Calculated properties

FePtO4 [I41md] / r²SCAN+U / absorption of a small sphere in water (400 to 700 nm): 8.7 μm²/μm³ / absorption of a small sphere in water (700 to 1350 nm): 8.9 μm²/μm³
rutile PtO2 [P42/mnm] / DFT (r2SCAN) / absorption of a small sphere in water (400 to 700 nm): 4.4 μm²/μm³ / absorption of a small sphere in water (700 to 1350 nm): 1.7 μm²/μm³
Al6C3N2 [No. 166] / DFT (r2SCAN) / absorption of a small sphere in water (400 to 700 nm): 1.3 μm²/μm³ / absorption of a small sphere in water (700 to 1350 nm): 0.28 μm²/μm³
BaRh2Si2 [No. 139] / DFT (r2SCAN) / absorption of a small sphere in water (400 to 700 nm): 19 μm²/μm³ / absorption of a small sphere in water (700 to 1350 nm): 6.4 μm²/μm³
YbCuSb [No. 194] / DFT (r2SCAN) / absorption of a small sphere in water (400 to 700 nm): 12 μm²/μm³ / absorption of a small sphere in water (700 to 1350 nm): 4.1 μm²/μm³
PdHg4 [No. 229] / DFT (r2SCAN) / absorption of a small sphere in water (400 to 700 nm): 28 μm²/μm³ / absorption of a small sphere in water (700 to 1350 nm): 3.3 μm²/μm³
SrMgAl4 [P6/mmm] / DFT (r2SCAN) / absorption of a small sphere in water (400 to 700 nm): 13 μm²/μm³ / absorption of a small sphere in water (700 to 1350 nm): 5.0 μm²/μm³
Sc4Rh3Ge [No. 47] / DFT (r2SCAN) / absorption of a small sphere in water (400 to 700 nm): 20 μm²/μm³ / absorption of a small sphere in water (700 to 1350 nm): 5.4 μm²/μm³
V2Ru3Pd3 [No. 47] / DFT (r2SCAN) / absorption of a small sphere in water (400 to 700 nm): 6.5 μm²/μm³ / absorption of a small sphere in water (700 to 1350 nm): 2.1 μm²/μm³
LiDyGe [P-62m] / DFT (r2SCAN) / absorption of a small sphere in water (400 to 700 nm): 12 μm²/μm³ / absorption of a small sphere in water (700 to 1350 nm): 3.2 μm²/μm³
FeCu2Al7 [P4/mnc] / DFT (r2SCAN) / absorption of a small sphere in water (400 to 700 nm): 8.2 μm²/μm³ / absorption of a small sphere in water (700 to 1350 nm): 3.8 μm²/μm³
copper(I) sulfide [No. 44] / DFT (r2SCAN) / absorption of a small sphere in water (400 to 700 nm): 4.1 μm²/μm³ / absorption of a small sphere in water (700 to 1350 nm): 1.5 μm²/μm³
La2Ru12Si7 [No. 174] / DFT (r2SCAN) / absorption of a small sphere in water (400 to 700 nm): 14 μm²/μm³ / absorption of a small sphere in water (700 to 1350 nm): 4.7 μm²/μm³
BaLaB12 [No. 225] / DFT (r2SCAN) / absorption of a small sphere in water (400 to 700 nm): 7.7 μm²/μm³ / absorption of a small sphere in water (700 to 1350 nm): 20 μm²/μm³
TaNi2Pt [No. 119] / DFT (r2SCAN) / absorption of a small sphere in water (400 to 700 nm): 7.4 μm²/μm³ / absorption of a small sphere in water (700 to 1350 nm): 3.5 μm²/μm³
Y6Au5Ga [No. 71] / DFT (r2SCAN) / absorption of a small sphere in water (400 to 700 nm): 24 μm²/μm³ / absorption of a small sphere in water (700 to 1350 nm): 8.3 μm²/μm³
Y2AgSn [No. 38] / DFT (r2SCAN) / absorption of a small sphere in water (400 to 700 nm): 23 μm²/μm³ / absorption of a small sphere in water (700 to 1350 nm): 6.7 μm²/μm³
Y4Pt2In5 [No. 10] / DFT (r2SCAN) / absorption of a small sphere in water (400 to 700 nm): 20 μm²/μm³ / absorption of a small sphere in water (700 to 1350 nm): 5.2 μm²/μm³
perovskite calcium ruthenium trioxide / DFT (r2SCAN) / absorption of a small sphere in water (400 to 700 nm): 7.9 μm²/μm³ / absorption of a small sphere in water (700 to 1350 nm): 17 μm²/μm³
Au10In3 [No. 176] / DFT (r2SCAN) / absorption of a small sphere in water (400 to 700 nm): 21 μm²/μm³ / absorption of a small sphere in water (700 to 1350 nm): 1.9 μm²/μm³
Nb3Cu3C [No. 227] / DFT (r2SCAN) / absorption of a small sphere in water (400 to 700 nm): 14 μm²/μm³ / absorption of a small sphere in water (700 to 1350 nm): 4.9 μm²/μm³
CaCu2Ga5 [Immm] / DFT (r2SCAN) / absorption of a small sphere in water (400 to 700 nm): 9.9 μm²/μm³ / absorption of a small sphere in water (700 to 1350 nm): 3.3 μm²/μm³
SrCa3Zn2 [P4mm] / DFT (r2SCAN) / absorption of a small sphere in water (400 to 700 nm): 54 μm²/μm³ / absorption of a small sphere in water (700 to 1350 nm): 5.9 μm²/μm³
Ba2PtAg2 [No. 12] / DFT (r2SCAN) / absorption of a small sphere in water (400 to 700 nm): 22 μm²/μm³ / absorption of a small sphere in water (700 to 1350 nm): 8.6 μm²/μm³
Nb4AlGeC2 [No. 187] / DFT (r2SCAN) / absorption of a small sphere in water (400 to 700 nm): 12 μm²/μm³ / absorption of a small sphere in water (700 to 1350 nm): 5.3 μm²/μm³
YCoC2 [No. 63] / DFT (r2SCAN) / absorption of a small sphere in water (400 to 700 nm): 14 μm²/μm³ / absorption of a small sphere in water (700 to 1350 nm): 4.0 μm²/μm³
Sr3Au2Sn7 [No. 10] / DFT (r2SCAN) / absorption of a small sphere in water (400 to 700 nm): 18 μm²/μm³ / absorption of a small sphere in water (700 to 1350 nm): 4.0 μm²/μm³
La5Ru2Ir [No. 140] / DFT (r2SCAN) / absorption of a small sphere in water (400 to 700 nm): 13 μm²/μm³ / absorption of a small sphere in water (700 to 1350 nm): 3.8 μm²/μm³
ScTe2 [Immm] / r²SCAN+rVV10 / absorption of a small sphere in water (400 to 700 nm): 11 μm²/μm³ / absorption of a small sphere in water (700 to 1350 nm): 5.6 μm²/μm³
TiPd2Pt [No. 123] / DFT (r2SCAN) / absorption of a small sphere in water (400 to 700 nm): 7.4 μm²/μm³ / absorption of a small sphere in water (700 to 1350 nm): 1.7 μm²/μm³
Mg2ZrNbN4 [No. 10] / DFT (r2SCAN) / absorption of a small sphere in water (400 to 700 nm): 3.2 μm²/μm³ / absorption of a small sphere in water (700 to 1350 nm): 19 μm²/μm³
Ti2Ge [No. 189] / DFT (r2SCAN) / absorption of a small sphere in water (400 to 700 nm): 14 μm²/μm³ / absorption of a small sphere in water (700 to 1350 nm): 4.0 μm²/μm³